[DD-r2SCANH with spin-orbit coupling] lithium zinc orthogermanate [Pc]: DD-r²SCANH direct–fundamental gap difference E_g,dir − E_g = 0.00 eV
[DD-r2SCANH] Na3(CO3)F [R32]: DD-r²SCANH direct–fundamental gap difference E_g,dir − E_g = 0.00 eV
[DD-r2SCANH with spin-orbit coupling] Li3AuO3 [P4_2/mnm]: DD-r²SCANH direct–fundamental gap difference E_g,dir − E_g = 0.19 eV
[DD-r2SCANH with spin-orbit coupling] PbTi3O7 [P2_1/m]: DD-r²SCANH direct–fundamental gap difference E_g,dir − E_g = 0.36 eV
[DD-r2SCANH] Sc2(BO3)F3 [R32]: DD-r²SCANH direct–fundamental gap difference E_g,dir − E_g = 0.00 eV
[DD-r2SCANH with spin-orbit coupling] Cs3TlMo2O8 [P-3m1]: DD-r²SCANH direct–fundamental gap difference E_g,dir − E_g = 0.00 eV
[DD-r2SCANH with spin-orbit coupling] Ca2RhNbO6 [P21/c]: DD-r²SCANH direct–fundamental gap difference E_g,dir − E_g = 0.00 eV
[DD-r2SCANH] lithium scandium oxide [I4_1/amd]: DD-r²SCANH direct–fundamental gap difference E_g,dir − E_g = 0.02 eV
[DD-r2SCANH with spin-orbit coupling] cristobalite-like germanium(IV) selenide [I-42d]: DD-r²SCANH direct–fundamental gap difference E_g,dir − E_g = 0.36 eV
[DD-r2SCANH with spin-orbit coupling] CaY2Se4 [P2/m]: DD-r²SCANH direct–fundamental gap difference E_g,dir − E_g = 0.00 eV
[DD-r2SCANH with spin-orbit coupling] Sr2CdWO6 [C2/m]: DD-r²SCANH direct–fundamental gap difference E_g,dir − E_g = 0.07 eV
[DD-r2SCANH with spin-orbit coupling] half-Heusler lithium zinc arsenide [F-43m]: DD-r²SCANH direct–fundamental gap difference E_g,dir − E_g = 0.00 eV
[DD-r2SCANH with spin-orbit coupling] Cs2AgAsCl6 [P4mm]: DD-r²SCANH direct–fundamental gap difference E_g,dir − E_g = 0.00 eV
[DD-r2SCANH with spin-orbit coupling] Sr2CaF6 [Immm]: DD-r²SCANH direct–fundamental gap difference E_g,dir − E_g = 0.08 eV
[DD-r2SCANH with spin-orbit coupling] CuNbN2 [R-3m]: DD-r²SCANH direct–fundamental gap difference E_g,dir − E_g = 0.32 eV
[DD-r2SCANH with spin-orbit coupling] Li2AuCl3 [P2/c]: DD-r²SCANH direct–fundamental gap difference E_g,dir − E_g = 0.24 eV
[DD-r2SCANH with spin-orbit coupling] ordered SiSe0.5S1.5 [C2]: DD-r²SCANH direct–fundamental gap difference E_g,dir − E_g = 0.12 eV
[DD-r2SCANH] NaBeP [P6_3/mmc]: DD-r²SCANH direct–fundamental gap difference E_g,dir − E_g = 0.45 eV
[DD-r2SCANH with spin-orbit coupling] Pb2MgTeO6 [C2/m]: DD-r²SCANH direct–fundamental gap difference E_g,dir − E_g = 0.01 eV
[DD-r2SCANH with spin-orbit coupling] rubidium aluminium molybdate [P-3m1]: DD-r²SCANH direct–fundamental gap difference E_g,dir − E_g = 0.00 eV
[DD-r2SCANH] Be4OF6 [R3]: DD-r²SCANH direct–fundamental gap difference E_g,dir − E_g = 0.04 eV
[DD-r2SCANH] ScAlF6 [Fm-3m]: DD-r²SCANH direct–fundamental gap difference E_g,dir − E_g = 0.00 eV
[DD-r2SCANH with spin-orbit coupling] SrCa2SiH2 [Pnma]: DD-r²SCANH direct–fundamental gap difference E_g,dir − E_g = 0.00 eV
[DD-r2SCANH with spin-orbit coupling] BaHgO2 [P6_3/mmc]: DD-r²SCANH direct–fundamental gap difference E_g,dir − E_g = 0.23 eV